Calculated properties

compound & space group & system & functional & calculated minimum direct band gap [eV] \\
\hline
S1 Se1 Zr1 & P3m1 & in the SnSSe lattice & DFT-LDA & 1.088 \\